| crystal | space group | system | functional | range of ⁵⁷Fe Mössbauer isomer shifts across sites [mm/s] | ⁵⁷Fe quadrupole splitting [mm/s] |
|---|---|---|---|---|---|
| Be32Co5Fe10Sc | F-43m | element: Fe | r2SCAN meta-GGA | 0.01 | 0.49 |
| FeMn3Nb12 | Fm-3 | element: Fe | r2SCAN meta-GGA | 0.00 | 0.00 |